[DFT-r2SCAN] near-interfacial V_O in an amorphous Al2O3/SiO2 bilayer, both layers amorphous, depth in a-Al2O3 = 1.2 Å, relative to interface 1 (remark: one site in one model; a metastable level in HSE06; the glass itself may hold the carrier; includes a wider rearrangement of the stack; an unsure charge correction; a lower structure may be missing; the same calculation in HSE06 missed its lab check): +2/+1 trap level above the valence band edge of amorphous Al2O3 = 3.44 eV